gas-phase reaction Si(NEt2)4 + NH3 → Si(NH2)(NEt2)3 + HNEt2 / r²SCAN-D4//PBE0-D3(BJ) (remark: not checked against measurements) / reaction enthalpy at 298 K -1.0 kJ/mol
the gas-phase reaction Pt(CH3)3Cp → Pt(CH3)2 + cyclo[CH(CH3)CHCHCHCH] / PBE0-D3(BJ) (remark: not checked against measurements) / reaction enthalpy at 298 K 141.3 kJ/mol / reaction entropy at 298 K and 1 bar 168 J/(mol K)
gas-phase reaction cod → cyclo[CH2CHCHCH2CHCHCHCH] + H2, cod: 1,5-cyclooctadiene / PBE0-D3(BJ) (remark: not checked against measurements) / reaction enthalpy at 298 K 119.7 kJ/mol / reaction entropy at 298 K and 1 bar 123 J/(mol K)
ligand redistribution ZrF4(g) + Al(CH3)2Cl(g) → ZrClF3(g) + Al(CH3)2F(g) / ωB97M-V//ωB97X-D3(BJ) (remark: not checked against measurements) / enthalpy of reaction at 298 K 0.8 kJ/mol / ΔrG(100 °C, 1 bar) -4.4 kJ/mol / ΔrG(200 °C, 1 bar) -5.7 kJ/mol / ΔrG(300 °C, 1 bar) -6.9 kJ/mol / ΔrG(400 °C, 1 bar) -8.2 kJ/mol
gas-phase reaction NiHCl → Ni + HCl / CCSD(T)//PBE0-D3(BJ) (remark: not checked against measurements; a ground state's spin is unsure; a large T1 diagnostic) / reaction enthalpy at 298 K 170.8 kJ/mol
gas-phase reaction SiI3OCH(CH2N(CH3)2)(CH3) → CH3N(CH3)CH2CHCH2 + SiI3OH / r²SCAN-D4//PBE0-D3(BJ) (remark: not checked against measurements) / reaction enthalpy at 298 K 77.8 kJ/mol
the gas-phase reaction NbH5 + H2O → NbH4(OH) + H2 / ωB97M(2)//PBE0-D3(BJ) (remark: not checked against measurements) / reaction enthalpy at 298 K -198.8 kJ/mol
gas-phase reaction Ta(OEt)5 + HF → TaF(OEt)4 + EtOH / PBE0-D3(BJ) (remark: not checked against measurements) / reaction enthalpy at 298 K -41.4 kJ/mol / reaction entropy at 298 K and 1 bar 51 J/(mol K)
the gas-phase reaction SiF3(StBu) → SiF3(SH) + Me2C=CH2 / CCSD(T)//PBE0-D3(BJ) (remark: not checked against measurements) / reaction enthalpy at 298 K 76.9 kJ/mol
the gas-phase protolysis MoO2Br2 + CH3CH(CH3)OH → MoO2(CH3CH(CH3)O)Br + HBr / CCSD(T)//ωB97X-D3(BJ) (remark: the same calculation in ωB97M-V missed its lab check on transition metals' reaction enthalpies) / enthalpy of reaction at 298 K 2.3 kJ/mol
the gas-phase protolysis SiHCl3 + N2H4 → SiHCl2NHNH2 + HCl / PW6B95-D3(BJ)//ωB97X-D3(BJ) / enthalpy of reaction at 298 K 20.5 kJ/mol
the gas-phase reaction TiCl3(StBu) → TiCl3(SH) + Me2C=CH2 / r²SCAN-D4//PBE0-D3(BJ) (remark: not checked against measurements) / reaction enthalpy at 298 K 83.9 kJ/mol
AlF2 + HF abstraction channel of the gas-phase H + AlF3 reaction / PW6B95-D3(BJ)//ωB97X-D3(BJ) / enthalpy of reaction at 298 K 75.1 kJ/mol
ligand redistribution SiH3N(CH3)2(g) + AlI3(g) → SiH2IN(CH3)2(g) + AlHI2(g) / PBE0-D3(BJ)//ωB97X-D3(BJ) (remark: not checked against measurements) / enthalpy of reaction at 298 K 38.0 kJ/mol
ligand redistribution NbCl5(g) + Si2H6(g) → NbHCl4(g) + SiH3SiH2Cl(g) / CCSD(T)//ωB97X-D3(BJ) (remark: not checked against measurements) / enthalpy of reaction at 298 K 17.5 kJ/mol
the gas-phase reaction MoOCl4 + Si(OCH3)(OSiH3)3 → MoO(OSi(OSiH3)3)Cl3 + CH3Cl, second reactant: a molecular model of a methoxy group; surface modeled: silica / ωB97M-V//ωB97X-D3(BJ) (remark: not checked against measurements; the new group bends back onto the metal, which a surface may not allow) / enthalpy of reaction at 298 K -65.7 kJ/mol / ΔrG(100 °C, 1 bar) -47.3 kJ/mol / ΔrG(200 °C, 1 bar) -43.6 kJ/mol / ΔrG(300 °C, 1 bar) -40.1 kJ/mol / ΔrG(400 °C, 1 bar) -36.8 kJ/mol